Computed values

Formula & Symmetry & Functional & Result \\
\hline
Ga3InBSb5 & R3m, No. 160 & PET-OMat-S (machine-learned potential) & elastic constant C44 22.32 GPa; Poisson's ratio (Hill average) 0.278; Vickers hardness (empirical estimate) 3.725 GPa; longitudinal speed of sound in a polycrystal 3.841 km/s; transverse speed of sound in a polycrystal 2.131 km/s; elastic Debye temperature 230.4 K \\
Ga2AlPAs2 & I-4m2 & PET-OMAD-S (machine-learned potential) & elastic constant C44 48.29 GPa; Poisson's ratio (Hill average) 0.272; Vickers hardness (empirical estimate) 5.620 GPa; longitudinal speed of sound in a polycrystal 5.202 km/s; transverse speed of sound in a polycrystal 2.911 km/s; elastic Debye temperature 344.9 K \\
TaNbSi3C5 & P3m1 & PBEsol & elastic constant C44 66.94 GPa; Poisson's ratio (Hill average) 0.285; longitudinal speed of sound in a polycrystal 7.670 km/s; transverse speed of sound in a polycrystal 4.207 km/s; elastic Debye temperature 613.3 K \\
PtNbTa2 & Fm-3m, No. 225 & PBEsol & elastic constant C44 104.2 GPa; Drude plasma energy (mean over directions) 5.066 eV; resistivity times mean free path, ρλ (mean over directions) 8.393 10⁻¹⁶ Ω m²; Poisson's ratio (Hill average) 0.330; longitudinal speed of sound in a polycrystal 4.668 km/s; transverse speed of sound in a polycrystal 2.352 km/s \\